crystal; symmetry; system; method; zero phonon line (hole capture at charge +1) [eV]; relaxation energy (hole capture at charge +1) [eV]; mean phonon energy (hole capture at charge +1) [meV]; lower bound on the Huang Rhys factor (hole capture at charge +1); classical barrier to nonradiative capture (hole capture at charge +1) [eV]; emission peak if radiative (hole capture at charge +1) [eV]
ordered In0.75Al0.25As; P-43m, no. 215; P substituting for In (P(In)), chemically ordered alloy; DD-RSH-CAM; 0.71; 0.24; 24; 10.0; 0.23; 0.47